Calculated properties

DFT-r2SCAN gives orthorhombic In$_{2}$NiLa (space group Cmcm) a volume per atom of 23 Å^3/atom.

DFT-r2SCAN predicts that hexagonal Nb$_{4}$C$_{2}$PS (space group P$\bar{6}$m2) (remark: metallic, and in good metals electrons carry most of the heat) has an electronic thermal conductivity from the Wiedemann–Franz law at 300 K of 22 W/(m·K), a Pugh's ratio B/G of 1.75, a v$_{l}$ of 7.38 km/s, a transverse elastic wave velocity v$_{t}$ of 4.20 km/s, a Debye velocity of 4.67 km/s, a θ$_{Debye}$ of 581 K and a lower limit of lattice thermal conductivity of 1.5 W/(m·K).

r2SCAN+rVV10 gives triclinic SbBr$_{5}$Cl$_{6}$ (space group P$\bar{1}$) a formation energy of -0.5 eV/atom.

DFT-r2SCAN gives tetragonal InNb$_{3}$Ta$_{2}$ (space group P4/mmm) a Ta 5d PDOS per atom integrated over occupied states of 4.0, a centroid of the occupied Ta 5d PDOS (E$_{F}$ = 0) of -1.68 eV, a Nb 4d PDOS per atom integrated over occupied states of 4.3, a centroid of the occupied Nb 4d PDOS (E$_{F}$ = 0) of -1.81 eV, an In 5s PDOS per atom integrated over occupied states of 1.0 and a centroid of the occupied In 5s PDOS (E$_{F}$ = 0) of -6.34 eV.

r2SCAN+rVV10 predicts that monoclinic C$_{4}$H$_{10}$Cl$_{2}$GaN (space group P2$_{1}$/c) has an electron effective mass for density of states calculations of 0.76 m_e, a conduction-band effective DOS at 300 K of 1.6e+19 cm⁻³, a gap to the next-higher conduction band of 0.22 eV, an effective mass of holes of 5.9 m_e, a hole DOS effective mass of 7.2 m_e and a N$_{v}$ at 300 K of 4.9e+20 cm⁻³.

DFT-r2SCAN gives tetragonal PtMg$_{2}$SrSi (space group I4mm) a calculated band gap with SOC of 0.00 eV.

r2SCAN+rVV10 predicts that rhombohedral Mo$_{2}$NbSe$_{2}$S$_{4}$ (space group R3m) has a Mo–S nearest-neighbor distance of 2.43 Å and a Nb–Se nearest-neighbor distance of 2.56 Å.

DFT-r2SCAN predicts that rhombohedral magnesium metastannate (space group R3c) has a Sn 5s PDOS per atom integrated over occupied states of 0.7, a normalized first moment of the occupied Sn 5s projected density of states about the VBM of -6.00 eV, a Sn 5p PDOS per atom integrated over occupied states of 0.9, a normalized first moment of the occupied Sn 5p projected density of states about the VBM of -3.35 eV, an O 2p PDOS per atom integrated over occupied states of 5.2 and a normalized first moment of the occupied O 2p projected density of states about the VBM of -1.72 eV.

DFT-HSE06 predicts that triclinic zinc hexafluoroantimonate (space group P$\bar{1}$) has a calculated electronic band gap of 6.6 eV.

r2SCAN+U predicts that triclinic Sn$_{2}$PuTlBr$_{8}$ (space group P$\bar{1}$) has a formation energy of -1.2 eV/atom.

DFT-r2SCAN predicts that Zr4NbAl3 (space group P4/mmm) has a real part of the dielectric constant at a wavelength of 633 nm of 2.7 and an imaginary part of the dielectric function at 633 nm of 29.

r2SCAN+U predicts that Zn2V3O8 (space group C2/m) has a bulk modulus B of 159 GPa.